DFT results

## initially bare Cu(110), after adsorbing 5.6 O per nm², reaction H2O(g) → O(surface) + H2(g), 0.72 nm² cell
r2SCAN+rVV10 results
remark: this method missed its lab check; a rebuilt layer, which a real surface needn't reach
mean reaction energy (from zero up to this coverage): 0.29 eV

## initially unmodified, bare monoclinic HfO2(-111) in which 1.5 O per square nanometre have each given way to 2 F, reaction O(surface) + F2(g) → 2 F(surface) + 1/2 O2(g), 1.31 nm² surface cell
RPBE//r2SCAN+rVV10 results
remark: not checked against measurements
mean reaction energy (from zero up to this coverage): -4.90 eV

## initially clean Si(100)-p(2×2) with buckled dimers after adsorption of 8.5 F atoms per nm², reaction HF(g) → F(surface) + 1/2 H2(g), 1.18 nm² surface cell
r2SCAN+rVV10 results
remark: this method missed its lab check on metals; a rebuilt layer, which a real surface needn't reach
mean reaction energy (from zero up to this coverage): -1.94 eV